Relaxed structures from a DFT study of Si3Ge (P-4m2) with Pb on 4.17% of the Si sites (1.5×10²¹ cm⁻³); ordered alloy, periodic array of neutral dopants, site beside 2 Si and 2 Ge, at the undoped r2SCAN lattice

They can include metastable forms, forms that only their symmetry keeps from distorting, and reference structures, such as a clean host or a free molecule. Many lattices were held, and may come from another functional.

A doped cell (Ge8PbSi23), relaxed in r2SCAN on the undoped crystal's lattice:
{"group": "Fmm2", "cell": {"a": 15.542, "b": 15.542, "c": 10.985}, "sites": [["Ge", "8d", 0.1234, 0, 0.3751], ["Ge", "8d", 0.1361, 0, 0.8862], ["Ge", "16e", 0.126, 0.2491, 0.8732], ["Pb", "4a", 0, 0, 0.7471], ["Si", "4a", 0, 0, 0.2474], ["Si", "8b", 0.25, 0.25, 0.2471], ["Si", "8c", 0, 0.1233, 0.1253], ["Si", "8c", 0, 0.1365, 0.6141], ["Si", "8c", 0, 0.2468, 0.2474], ["Si", "8d", 0.2472, 0, 0.2475], ["Si", "16e", 0.1262, 0.1267, 0.4998], ["Si", "16e", 0.1265, 0.1263, 0.0057], ["Si", "16e", 0.2492, 0.1259, 0.6265]]}

A doped cell (Ge8PbSi23), relaxed in r2SCAN on the undoped crystal's lattice:
{"group": "I-42m", "cell": {"a": 10.99, "c": 10.985}, "sites": [["Ge", "16j", 0, 0.253, 0.2471], ["Pb", "2b", 0, 0, 0.5], ["Si", "2a", 0, 0, 0], ["Si", "4c", 0, 0.5, 0], ["Si", "8i", 0.1233, 0.1233, 0.1222], ["Si", "8i", 0.1362, 0.1362, 0.6331], ["Si", "8i", 0.2469, 0.2469, 0.0002], ["Si", "16j", 0.1234, 0.3752, 0.3794]]}
